Within PBEsol on HSE06 geometries, the point defect Ag_i in m-HfO2 (charge +2, spin 1/2, about Ci symmetry, nucleus: Hf with 7 O at 2.03 to 2.25 Å and 1 Ag at 2.59 Å, 2.59 Å from the atom with the most spin, mean of 2 alike) (remark: hardly checked against measurements for such a metal; the isotropic part lacks core polarization) is found to have an isotropic hyperfine coupling constant of ¹⁷⁷Hf of -6.83 MHz and a ¹⁷⁷Hf anisotropic hyperfine parameter b (A∥ = a + 2b) of -0.33 MHz.